compound & symmetry & case & method & remark & result \\
\hline
a 6-layer stack of WS2 in AbA CaC BcB CaC AbA BcB stacking & - & sites lettered from the bottom, anions in capitals & DFT-LDA & not checked against measurements & mean on-site electrostatic potential of layer 2 with respect to that of layer 1 (layers labeled from the bottom) 91.3 mV; mean on-site electrostatic potential of layer 3 with respect to that of layer 2 (layers labeled from the bottom) 78.0 mV; mean on-site electrostatic potential of layer 4 with respect to that of layer 3 (layers labeled from the bottom) -77.9 mV; mean on-site electrostatic potential of layer 5 with respect to that of layer 4 (layers labeled from the bottom) -78.6 mV; mean on-site electrostatic potential of layer 6 with respect to that of layer 5 (layers labeled from the bottom) -91.4 mV \\
the gas-phase protolysis PtF6 + HBr → PtBrF5 + HF & - & - & r2SCAN-D4//ωB97X-D3(BJ) & the same calculation in ωB97M-V missed its lab check on activation energies; strong spin-orbit coupling is left out & TS enthalpy at 298 K vs. separated reactants (triplet path, step 2 of 2) -8.4 kJ/mol \\
bare Ru(0001) & - & band of the skeletal bend at N bonded to two C, Ru and Ti (2 modes per cell) at the reacting site after the step Ti(NMe2)4 → Ti(NMe2)3* + NMe2*, 1.0 nm² cell & r2SCAN+rVV10 & the product may have lower forms & assigned motion's contribution to the vibrational band 41 % \\
polar orthorhombic (Pca21) HfO2 with Sr on 3.12% of the cation sites, compensating vacancies on 1.56% of the O sites and uncompensated vacancies on 3.12% of the O sites & - & stress-free, one quasi-random Hf31SrO61 cell, uniform polarization reversal with the polar and spacer layers swapping roles & HSE06 on r2SCAN+rVV10 geometries & not checked against measurements & polarization switching barrier 68.8 meV per formula unit \\
amorphous-phase Ga$_2$O$_3$ & - & O atom (bonded to 3 Ga; 2.83 Å from the defect) at an O vacancy holding one H (charge +1; as H on metal; the missing O was bonded to 3 Ga; nearest metals Ga at 1.7 Å, Ga at 2.1 Å, Ga at 2.3 Å, Ga at 3.3 Å and Ga at 3.3 Å) & LAK on r2SCAN geometries & such values missed their lab check; a learned potential made the glass & C_Q(¹⁷O) 5.80 MHz \\
SF$_6$ on clean Cu$_2$O(111) & - & coverage 0.81 per nm², reacted: split into SF3 (unbound) and 3 × F (on Cu), 3 S-F bonds opened & rev-vdW-DF2//r2SCAN+rVV10 & not checked against measurements; other products may be lower & reactive chemisorption energy, gas-phase reference (negative = exothermic) -2.47 eV \\
a-InZnO (In:Zn = 2:1) & - & O atom (bonded to 2 In and 2 Zn; 3.48 Å from the defect) at interstitial H (charge +1; as a hydroxyl; nearest metals Zn at 2.5 Å, In at 2.6 Å, In at 2.7 Å, In at 3.1 Å and Zn at 3.1 Å) & r2SCAN meta-GGA & such values missed their lab check; a learned potential made the glass; includes a lasting rearrangement of the glass & C_Q(¹⁷O) 2.61 MHz; η$_Q$ 0.50 \\
Mo(110)/amorphous Al$_2$O$_3$/Mo(110) with an excess of 6.2 O atoms nm⁻² & - & Mo atom (bonded to 1 O at 2.06 Å and 9 Mo at 2.59 to 3.24 Å; 4.3 Å from the defect's centre; in the electrode's outer plane) at N on O's site (1.0 Å outside the electrode's outer plane) in a stack & PBEsol ΔSCF on r2SCAN geometries & atoms' shifts narrowly missed their lab check; one small model of the interface; the stack has a lower, rebuilt form; includes a wider rearrangement of the stack; atoms move off their sites & Mo 3d5/2 BE (vs. E$_F$, calibrated to one measured line) 228.05 eV; Mo 3d core-level shift (CLS) referenced to the mean binding energy within the electrode in the absence of the defect -0.08 eV; initial-state Mo 3d CLS vs. the mean electrode-interior line without the defect -0.03 eV; core-hole relaxation part of the Mo 3d chemical shift with respect to the average line inside the electrode in the pristine structure -0.05 eV \\
bare Mo(110) & - & one impact of a neutral 75 eV Ar atom, incident along the normal, aimed at a point 0.1 Å from the middle of the widest gap between the top atoms, on a line that passes 1.56 Å from Mo at the top and 1.72 Å from Mo at the top, slab at 0 K, depths below the host's highest atom, negative above it & r2SCAN molecular dynamics & one trajectory, not a mean & projectile depth position (t = 305.7 fs) -5.28 angstrom \\
amorphous Ga-Zn oxide (Ga:Zn = 1:2) & - & H atom (neighbours Zn at 1.59 Å (which has 3 O), Zn at 1.65 Å (3 O); nearest O at 2.64 and 2.68 Å) at an O vacancy holding one H (charge -1; as H on metal; the missing O was bonded to 1 Ga and 3 Zn; nearest metals Ga at 1.7 Å, Zn at 1.9 Å, Zn at 2.1 Å, Zn at 2.3 Å and Ga at 3.5 Å) & r2SCAN meta-GGA & such values missed their lab check, which had only other elements; a learned potential made the glass; metals trap two of the electrons, and in HSE06 such forms are almost never as stable as charge +1 & ²H QCC (C_Q) 0.072 MHz; η$_Q$ 0.47 \\
isolated Mg adatom on W(110) & - & - & r2SCAN+rVV10 & this method missed its lab check on barriers & activation energy for adatom hopping along the easiest direction 0.250 eV \\
MoS$_2$ & P6$_3$/mmc, No. 194 & polytype 2H, tensile axis [10-10], other σ$_{ij}$ = 0 & optB88-vdW & not checked against measurements & critical engineering strain ε$_c$ at peak tensile stress 25 % \\
P-4m2 phase of GaAlAs$_2$ with magnesium substituted for 6.25% of its aluminum atoms (6.8×10²⁰ dopants per cm³) & - & ordered alloy, neutral dopants in a periodic supercell, undoped r2SCAN lattice parameters, without SOC & TASK on r2SCAN geometries & the same calculation in HSE06 missed its lab check & optical (conductivity) effective mass of holes in the c direction (undoped host, RBA, same carrier density) 0.475 m_e; conductivity effective mass perpendicular to c for the undoped host with rigid bands at the same hole concentration 0.480 m_e \\
amorphous SiO2 of low density & - & reaction Si-O + NH3 → Si-NH2 + H-O of one molecule with one Si-O bond, at one 1.63 Å bond picked as typical, with the attacked Si bonded to 4 O, and the leaving O to 2 Si at an angle of 127° to the bond & transition-state theory on r2SCAN+rVV10 & not checked against measurements; the glass is a bond-switching model; other bonds change too; may be several orders of magnitude too high; includes the molecule's move from another atom, where it may react more easily; no tunnelling or back reaction & decadic logarithm of the rate coefficient in s⁻¹ for a molecule in the site neighbouring the bond at 25 °C -27.0 \\
Si4O5N2 on Si(001) & - & Si dangling bond (backed by three Si, a model of the Pb1 centre) near the interface, 1.0 Å into the Si from interface 2, total charge +1, reaction: Si-H → H in one of that atom's back bonds & r2SCAN + transition-state theory with a kT/h prefactor & one path at one site in one model; the bonds that change differ from those named; the same calculation in HSE06 missed its lab check & log10 of the backward rate constant in s⁻¹, including ZPE correction, at 125 °C 8.4; log10 of the backward rate constant in s⁻¹, including ZPE correction, at 400 °C 10.5 \\
the aqueous reaction H2O + Si(OH)3(SiH2PH2) → Si(OH)4 + SiH3(PH2) & - & undissociated molecules at 1 mol/L in pure water, no explicit solvent & PBE0-D3(BJ)/SMD//B3LYP-D4 & checked against only a few measurements & change in Gibbs energy on reaction at 25 °C -106.4 kJ/mol \\
adsorbate-free Ti(0001) & - & surface Ti atom (bonded to 9 Ti, and to Cl and W of the adsorbate; 0.1 Å above the adsorbate-free surface's top heavy atom; one of 2 alike) beside the adsorbed product of the step WCl5 → WCl4* + Cl*, coverage = 0.84/nm2 & PBEsol ΔSCF on r2SCAN+rVV10 geometries & its lab check passed, but had no case like this; the product may have lower forms & Ti 2p3/2 binding energy (referenced to the Fermi level, calibrated to one measured line) 453.71 eV; Ti 2p3/2 chemical shift referenced to the substrate's own Ti 2p3/2 line -0.03 eV \\
a-InGaO (In:Ga = 1:2) & - & H atom (neighbours Ga at 1.68 Å (which has 3 O), Ga at 1.97 Å (4 O); nearest O at 2.64 and 2.72 Å) at an O vacancy holding two H (charge +2; as one H on metal and a hydroxyl; the missing O was bonded to 3 Ga; nearest metals Ga at 2.0 Å, Ga at 2.1 Å, Ga at 2.3 Å, Ga at 2.8 Å and Ga at 3.1 Å) & LAK on r2SCAN geometries & such values missed their lab check, which had only other elements; a learned potential made the glass & ²H QCC (C_Q) 0.062 MHz; η$_Q$ 0.17 \\
ordered GeSe$_{0.25}$S$_{0.75}$ & P-1, No. 2 & $\mathrm{Ir_{Ge}}$ defect, ordered alloy, Wyckoff position 2i with 2 S and 1 Se neighbors at an average distance of 2.48 Å & HSE06 hybrid DFT & a charge may not be stable & emission FWHM at 300 K for electron capture in charge state 0 0.32 eV \\
O interstitial near the amorphous Al$_2$O$_3$/amorphous InGa$_3$Zn$_2$O$_8$ interface & - & depth of 0.2 Å in amorphous InGa$_3$Zn$_2$O$_8$ from interface 1, 1 O neighbor(s) in charge state +2, 2 Ga and 2 Zn neighbor(s) in charge state -2 & HISS & one site in one model; includes a wider rearrangement of the stack; the same calculation in HSE06 missed its lab check & thermodynamic charge-state transition energy (+2/+1) measured from the valence band top of amorphous InGa$_3$Zn$_2$O$_8$ 1.65 eV \\
amorphous HfO2 and amorphous SiO2 between TiN(001) electrodes with 1.7 more O per nm² & - & interstitial H (4.0 Å into the amorphous HfO2 from the electrode's outer plane; nearest its centre are H at 0.0 Å, Hf at 1.9 Å and Hf at 1.9 Å) in a stack & PBEsol on r2SCAN geometries & atoms' shifts narrowly missed their lab check; one small model of the interface; the stack has a lower, rebuilt form; includes a wider rearrangement of the stack & initial-state O 1s BE shift due to the defect for the atom with the lower of 2 distinct values 3.4 Å from its center -0.20 eV; defect-induced ΔE$_B$(O 1s) (initial state, one atom 3.4 Å from the defect center, higher of 2 distinct values there) -0.04 eV; initial-state O 1s BE with the defect minus that without it, for one atom 3.5 Å from the defect center -0.13 eV; initial-state Hf 4f BE with the defect minus that without it, for one atom 3.5 Å from the defect center 0.06 eV \\
second transition state for cleavage of the Si–N bond in the SiBN cluster model Si(NH$_2$)$_3$-NHBH$_2$ by HF$_2$⁻ in water & - & 3 further explicit waters, etchant at 1 mol/L, associative path; at this point: Si-N breaks and H transfer & B3LYP-D4/C-PCM & - & distance between the central Si and the leaving N 1.995 angstrom; abs(ν$_{imag}$) 617 1/cm \\
a-InGaZnO$_4$ (low density, 5.53 g/cc) & - & In atom (with a share of the trapped electrons; neighbours O at 2.09, 2.10 and 2.18 Å; nearest metal In at 2.81 Å; 2.47 Å from the defect) at an O vacancy holding one H (charge -1; as H on metal; the missing O was bonded to 3 In and 1 Zn; nearest metals Zn at 2.1 Å, In at 2.3 Å, In at 2.5 Å, In at 2.5 Å and In at 2.8 Å) & HSE06 ΔSCF on r2SCAN geometries & not checked against measurements; a learned potential made the glass; it may ionize in a larger cell; metals trap two of the electrons, and in HSE06 such forms are almost never as stable as charge +1; without the cell's charged background, about 0.2 eV higher per unit of positive charge & In 3d BE shift vs. mean In BE of the defect-free film -0.60 eV \\
migration of O along a Σ3 [1-10](112) symmetric tilt grain boundary in fcc-Ir & - & - & RPBE & the same calculation in r2SCAN missed its lab check & excess energy of O on a substitutional site over the most favorable O configuration there 0.01 eV; energy of the O interstitial relative to the lowest-energy O configuration there 0.00 eV \\
bixbyite Y$_2$O$_3$ & - & nearest-neighbor $\mathrm{Al_{Y}}$–$\mathrm{N_{O}}$ pair, charge 0, spin 1/2, on the Y site with 6 O at a mean 2.28 Å, about C1 symmetry, nucleus: N with 1 Al at 1.95 Å and 3 Y at 2.46 to 2.56 Å, part of the defect and with the most spin & PBEsol on HSE06 geometries & - & a$_{iso}$(¹⁴N) 16.3 MHz; ¹⁴N anisotropic hyperfine constant b (A∥ = a + 2b) 33.3 MHz; C$_Q$(¹⁴N) 5.39 MHz; spin density integrated over the atom's Voronoi cell 0.797 electrons \\
gas-phase abstraction Si(CH3)3(N(CH3)2) + O → Si(CH3)3(N(CH2)(CH3)) + OH & - & - & ωB97X-D3(BJ) & - & ΔS$_{rxn}$ at 298 K and 1 bar 32.8 J/(mol K); ΔZPVE from reactants to products -13.9 kJ/mol \\
ordered In$_{0.5}$Ga$_{0.5}$As & - & Ga knock-on, [0.32 -1 -0.62] kick in CuAu-ordered zinc blende, 144-atom cell, T = 0 K, struck atom bonded to 4 As, 23° from the nearest bond, line passing 1.0 Å from the As atom 2.3 Å ahead & r2SCAN molecular dynamics & not checked against measurements; from the kinematics of one head-on collision with a free atom & threshold Xe ion energy for any lasting displacement damage 26.2 eV; minimum electron kinetic energy to reach the recoil threshold for any residual lattice damage 504 keV \\
amorphous In-Zn oxide (In:Zn = 1:5) & - & mean spectrum of 48 random O atoms, defect-free, 1 eV broadening, energy scale calibrated to ZnO's measured peak & r2SCAN with a full core hole & such values missed their lab check; a learned potential made the glass & rising-edge energy at 0.25 Mb in the O K-edge absorption spectrum 531.80 eV; center of gravity of the O K-edge absorption from 528 to 548 eV 538.58 eV; energy of the sole O K-edge XANES peak 534.6 eV \\
decomposition of Al(CH$_3$)$_2$Cl* to Al(CH$_3$)$_2$* + Cl* on the Al/Rh termination of RhAl(110) in the presence of preadsorbed aluminum (15.8 atoms/nm²) & - & slab cell with a surface area of 1.01 nm² & rev-vdW-DF2 & this method missed its lab check on clean surfaces' barriers; the surface itself rearranges & E$_a$ from the adsorbed reactant 0.27 eV; transition-state energy relative to the gas-phase reactant -1.05 eV; E$_{TS}$(covered) − E$_{TS}$(clean), both relative to the gas phase 0.49 eV \\
Sb in place of Si at the coincident-lattice interface between the Si-terminated (111) face of CoSi$_2$ and a graphene bilayer & - & 1.10 nm² per solute atom, 3:7 coincidence of surface unit cells, 10.9° in-plane rotation, strain in graphene of 0.1% and 0.1% & r2SCAN+rVV10 & the same calculation in r2SCAN missed its lab check; an idealized interface, with no sites tried inside the graphene & Δ(2γ_int) per solute atom in the Rice-Wang model, solute on the CoSi$_2$ fracture surface (negative = embrittling) -0.17 eV; ΔW$_{sep}$ (solute on the CoSi$_2$ fracture surface) -0.02 J m⁻² \\
4H-SiC & P63mc & S on C's site next to interstitial N, 4H polytype, charge 0, spin 1/2, on the hexagonal site of C, about C1 symmetry, nucleus: C with 4 Si at 1.86 to 1.90 Å, 1.86 Å from the atom with the most spin & HSE06 hybrid DFT & this charge is never the stable one; rough, as it's sensitive to the k-mesh & principal ¹³C hyperfine coupling constant of smallest magnitude 25.1 MHz; ¹³C hyperfine principal value A$_2$ (intermediate in magnitude) 25.3 MHz; largest-magnitude principal component of the carbon-13 HFC tensor 31.3 MHz; core-polarization contribution to the ¹³C isotropic hyperfine coupling constant -0.50 MHz \\
silyl-transfer reaction ScCl$_3$ + Si$_2$Cl$_6$ → Sc(SiCl$_3$)Cl$_2$ + SiCl$_4$ in the gas phase & - & - & transition-state theory with Eckart tunneling on ωB97M-V//ωB97X-D3(BJ) & not checked against measurements & log10 of the high-pressure-limit rate constant (cm³ molecule⁻¹ s⁻¹) at 100 °C -25.4; log10 of the high-pressure-limit rate constant (cm³ molecule⁻¹ s⁻¹) at 200 °C -23.3; log10 of the high-pressure-limit rate constant (cm³ molecule⁻¹ s⁻¹) at 300 °C -21.9; log10 of the high-pressure-limit rate constant (cm³ molecule⁻¹ s⁻¹) at 400 °C -20.9 \\